{"formula": "hexagonal NiSb(10-10)/tetragonal NaMgAs(001) junction", "xc": "r2SCAN+rVV10", "remark": "this method failed a lab check: work of separation", "work of separation [J/m²]": 0.53}